Calculated properties

crystal, symmetry, case, theory, remark, result
wurtzite ZnO, "P6_3mc, No. 186", "vacancy-Cu pair (VZn–CuZn), overall spin moment 2 μB when the defect charge is -1, 1 μB when it is -2, metastable arrangement when it is -1", HISS, such values missed their lab check, "PL FWHM (0 K, electron capture, initial charge -1) 0.46 eV; free-to-bound emission linewidth at 0 K (hole capture in charge state -2) 0.38 eV"
a-In-Zn-O (cation ratio In:Zn = 1:1), -, "O atom (bonded to 3 In and 1 Zn; 2.93 Å from the defect) at an O vacancy holding one H (charge +1; as H on metal; the missing O was bonded to 2 In and 2 Zn; nearest metals Zn at 1.9 Å, In at 2.1 Å, Zn at 2.6 Å, In at 3.0 Å and In at 3.6 Å)", DFT (r2SCAN), "such values missed their lab check; a learned potential made the glass; the sign means little, as η is near 1", ¹⁷O quadrupole coupling C_Q (eQV_zz/h) -2.16 MHz; quadrupole asymmetry parameter η 0.92
trigonal Ni2Al3, "P-3m1, No. 164", "Co solute, chemical potentials bounded by the elemental phases or spontaneous vacancy formation, competing compounds not considered", PBEsol on r2SCAN geometries, the same calculation in r2SCAN missed its lab check; this route is in doubt, "activation energy for Al-vacancy-mediated diffusion at equilibrium under Ni-rich conditions, referenced to the most stable site 3.59 eV; equilibrium activation energy Q for diffusion via Al vacancies in the Al-rich limit, measured from its lowest-energy site 7.22 eV"
HfF4 (amorphous), -, "ligand transfer F* + In(CH3)3 → CH3* + InF(CH3)2, which hands CH3 to a top Hf atom (originally bonded to 6 F), A = 1.39 nm² per surface cell", rev-vdW-DF2//r2SCAN+rVV10, not checked against measurements; one site of one small amorphous model, "initial-state adsorption energy E_ads (negative values indicate binding) -0.96 eV; ΔE_r from isolated reactants to desorbed products 0.97 eV; reaction energy from the separated reactants to the adsorbed products, before desorption -1.04 eV; desorption energy of the volatile product 2.01 eV"
an extra Au atom in amorphous Ta39Al14N47, -, "relaxed from the largest voids, mean over sites", RPBE on r2SCAN geometries, not checked against measurements; a learned potential made the glass, dissolution energy relative to bulk Au 1.90 eV
c-BN, -, "C-C pair (CB–CB), charge +1, spin 1/2, about Cs symmetry, nucleus: C with 4 N at 1.42 to 1.52 Å, part of the defect, 2.85 Å from the atom with the most spin", PBEsol on HSE06 geometries, -, ¹³C isotropic hyperfine parameter a_iso -5.92 MHz; ¹³C anisotropic hyperfine parameter b (A∥ = a + 2b) -1.02 MHz; site spin magnetisation (Voronoi-cell integration) 0.009 electrons
clean GaSb(110), -, "etch step *Ga + *SbH2 + HF(g) → *Ga-F + SbH3(g) (HF turning SbH2 into SbH3; once the site has reacted with 2 HF), A = 1.58 nm² per surface cell", transition-state theory on rev-vdW-DF2//r2SCAN+rVV10, not checked against measurements; a higher saddle may lie on the way; the products lie above the transition state; the reference surface relaxed to a lower form, "base-10 logarithm of the forward rate per unoccupied site in s⁻¹, from the gas at 1 Torr, 25 °C -2.7; base-10 logarithm of the forward rate per unoccupied site in s⁻¹, from the gas at 1 Torr, 250 °C -0.6; base-10 logarithm of the forward rate per unoccupied site in s⁻¹, from the gas at 1 Torr, 600 °C 0.6; log10(k/s⁻¹) from the adsorbed state at 25 °C 0.1; log10(k/s⁻¹) from the adsorbed state at 250 °C 5.1; log10(k/s⁻¹) from the adsorbed state at 600 °C 7.9"
V2AlC, P63/mmc, "N trapped at a vacancy of V, N next to 3 Al and 2 V", DFT (r2SCAN), -, QTAIM atomic charge q(N) -2.30 e; N Bader volume 13.5 Å3
P diffusing outward at the Mo/Si-terminated (110) surface of MoSi2 in its tetragonal form, -, "1.9 P atoms/nm² coverage, out of the favoured site 2.15 to 4.3 Å below the surface into the favoured surface site", BEEF-vdW on rescaled rev-vdW-DF2 geometries, "not checked against measurements; metastable, as a structure with a displaced host atom lies over 1 eV lower; a lower route may have been missed; the saddle leads to a state with a displaced host atom; not the effective barrier, as the route passes a lower minimum that would trap the atom", "energy of the saddle point relative to the starting site, without zero-point energy 0.11 eV"
gas-phase dissociation SbMe2(OSiMe3)⁺ → SbMe(OSiMe3)⁺ + CH3, -, -, ωB97M-V//ωB97X-D3(BJ), not checked against measurements, energy of dissociation at 0 K 1.59 eV
product complex of the gas-phase reaction MoO2Br2 + Si(OH)3(Si(OH)3) → MoO2(Si(OH)3)Br + SiBr(OH)3, -, "singlet; second reactant: a molecular model of an oxygen vacancy, which is an Si-Si bond; surface modeled: silica", ωB97X-D3(BJ), -, S − S(separated reactants) at 298 K and 1 bar -210.8 J/(mol K); molybdenum–oxygen interatomic distance (shorter additional reactant–reactant bond) 2.42 Å; Mayer bond order of the shorter additional Mo-O bond between the two reactants 0.26; length of the longer additional bond between the reactants (Mo-O) 2.44 Å; Mo-O Mayer bond index for the longer of the additional bonds between the reactant fragments 0.25; Hirshfeld group charge Q of the atoms originating from the first reactant -0.21 e
Rh(CH2CHCH2)(CO)···N2H4 precursor complex on the gas-phase oxidative-addition pathway to Rh(CH2CHCH2)(NH2)2(CO), -, in the singlet electronic state, ωB97X-D3(BJ), -, S − S(separated reactants) at 298 K and 1 bar -162.1 J/(mol K); Hirshfeld group charge Q of the atoms originating from the first reactant -0.19 e
H interstitial near the interface between Al2O3 and In-terminated InAs(001), -, "2.1 Å into the InAs from interface 2, the lower cation-terminated (001) face of InAs against Al2O3, bonded to 1 As at charge +1, bonded to 1 In at charge -1", hybrid DFT (HSE06), one site in one model; a charge may be bound only by the small cell, "integrated spin density in charge state 0 1 μB; nearest-neighbour distance of the H atom (H–As), q = 0 1.631 Å; IAO-based partial atomic charge on H at total charge 0 -0.02 e; largest Hirshfeld atomic magnetic moment, on In, in charge state 0 0.23 μB"
oxidative attack of aqueous HO2⁻ on the Ge–Si bond of the Ge(OH)F2–SiH3 cluster model of SiGe, -, "stepwise oxidative pathway, 1 M etchant, 3 added explicit waters", ωB97M-V/C-PCM//B3LYP-D4, this method missed its lab check, "reactant-complex free energy at 25 °C, referenced to the free reactants -24.9 kJ/mol; Gibbs free energy of the first transition state (Ge-O bond formation and 2 H transfers) relative to the separated reactants at 25 °C 5.6 kJ/mol; G(first intermediate, adduct) − G(separated reactants) at 25 °C -2.1 kJ/mol; second-intermediate free energy ΔG measured from the separate reactants at 25 °C (bond ruptured, nothing bound in its place) -124.7 kJ/mol; Gibbs energy of the third transition state relative to the separated reactants (2 Ge-O bonds form and O-O breaks, 25 °C) -54.1 kJ/mol; ΔG(separated reactants → product complex) at 25 °C -520.2 kJ/mol"
β-Si3N4(0001) with 6.0 NH2/nm² and 6.0 NH/nm², -, "band of the wag of NH2 bonded to Hf and Si (mixed with the rock of NH2 bonded to Si; twist of NH2 bonded to Hf and Si; the higher in wavenumber of 2 such; one mode per cell) at the reacting site after the step N-HfCl(NH2)2* + NH3 → N-Hf(NH2)3* + HCl (earlier: HfCl4 binds at N-H and loses Cl as HCl, then NH3 replaces the grafted group's Cl with NH2, releasing HCl (twice)), A_cell = 1.5 nm²", r2SCAN+rVV10, the product may have lower forms, band composition (share of the assigned motion) 44 %
scission of the Si-N bond of Si(OH)3-NHSiH3 (a Si3N4 model cluster) by HF2⁻ in aqueous solution, -, "associative attack at 1 molar etchant, with 6 more water molecules included explicitly", r2SCAN-D4/SMD//B3LYP-D4, this method missed its lab check; the change with temperature is unreliable; ωB97M-V's Si-N barriers are far below those from measured etch rates, common logarithm of the transition-state theory (TST) rate per bond per second in 1 molar etchant at 80 °C 4.4
gaseous GeHI2, -, name: diiodogermyl radical, binary-encounter-Bethe (BEB) theory on G0W0 levels//ωB97X-D3(BJ), not checked against measurements, "σ_ion (total, electron impact, 10 eV) 0.264 Å²; σ_ion (total, electron impact, 12 eV) 1.96 Å²; σ_ion (total, electron impact, 15 eV) 5.12 Å²; σ_ion (total, electron impact, 20 eV) 9.08 Å²; σ_ion (total, electron impact, 30 eV) 13.5 Å²; σ_ion (total, electron impact, 50 eV) 15.6 Å²"
Mn substituting for Si at the (111) twin boundary in MnP-type NiSi, -, 0.88 solute atoms per nm², DFT (r2SCAN), the solute's site lies off the boundary plane, minimum Mn-Ni internuclear distance 2.42 Å; minimum Mn-Si internuclear distance 2.64 Å; additional expansion perpendicular to the boundary plane vs. the clean boundary 0.01 Å; magnetic moment of the Mn solute 3.86 μB
gaseous VCpF⁻, -, "quintet, anion of: (cyclopentadienyl)fluorovanadium", ωB97M-V//ωB97X-D3(BJ), "the singlet is spin-contaminated, so the true gap may differ much; a ground state's spin is unsure; the ion is at best metastable", "singlet–quintet electronic energy gap, E(singlet) − E(quintet) 0.33 eV"
the gas-phase ligand exchange GeCl4 + SiF4 → GeCl3F + SiClF3, -, -, ωB97M-V//ωB97X-D3(BJ), -, Eckart tunnelling factor κ at 100 °C for the highest TS 1; Eckart tunnelling factor κ at 200 °C for the highest TS 1; Eckart tunnelling factor κ at 300 °C for the highest TS 1; Eckart tunnelling factor κ at 400 °C for the highest TS 1
stibnite Sb2S3, Pnma, "Ta on Sb's site, on the 4c site with 5 S neighbours at a mean 2.70 Å", r2SCAN+rVV10 with HSE06 band edges, "a lower state may be missing; spin-orbit coupling matters here, and is left out; less sure for a partly filled d or f shell; a charge may not be stable", transition level ε(−/2−) measured from the VBM 1.67 eV; transition level ε(−/2−) measured down from the CBM 0.15 eV
porous low-k organosilicate glass (SiCOH) with two methyl groups per three Si atoms (simulated as Si27C18O45H54), -, "reaction Si-CH3 + HBr → Si-Br + CH4 of one molecule with one Si-CH3 bond, minimum from a search over such bonds", PBE0-D3(BJ) on r2SCAN+rVV10 geometries, "barely checked against measurements; the glass is a bond-switching model; probably about 0.2 eV too low, to judge by coupled cluster on molecules", E(TS) − E(free molecule) − E(empty glass) 1.28 eV
dissociation of adsorbed HCOOH into adsorbed HCO and adsorbed OH on Ru(10-15) bearing 1.8 acetylacetonate ligands per nm², -, "1.69 nm² cell, acac: acetylacetonate", optB88-vdW//rev-vdW-DF2, the same calculation in rev-vdW-DF2 missed its lab check on clean surfaces' barriers, reaction barrier measured from the adsorbed reactant 0.43 eV; transition-state energy relative to the separately adsorbed products 1.38 eV
bare W(110), -, "surface W atom (bonded to 10 W, and to N and Sn of the adsorbate; 0.2 Å above the adsorbate-free surface's top heavy atom; one of 2 alike) beside intact adsorbed Sn(NMe2)4, coverage 0.88 per nm²", r2SCAN ΔSCF on r2SCAN+rVV10 geometries, "its lab check passed, but had no case like this; at best metastable, as a reacted form is lower", "W 4f7/2 BE (vs. E_F, one-point calibration to experiment) 31.35 eV; W 4f7/2 relative binding energy (substrate line set to zero) -0.04 eV; W 4f7/2 XPS shift due to initial-state effects, measured from the substrate's own peak 0.12 eV; relaxation contribution to the W 4f7/2 chemical shift with respect to the substrate peak -0.16 eV"